Simulation summary

Compound  Symmetry  Case  Theory  Remark  Directionally averaged hole effective mass (harmonic mean) [m₀]
ordered InGa0.5Al0.5O3  P-6m2  uniaxial strain ε = +1.6% along [0001]  SCAN  doubtful  2.140
barium aluminum tin oxide BaAl2SnO6  I-42m  -  revTPSS  -  0.983
gallium aluminum nitride Ga5AlN6  P31m  uniaxial strain ε = -2% along [11-20]  DFT-LDA  -  0.474
alpha-PbF2  Pnma  -  DFT (PBEsol)  -  1.643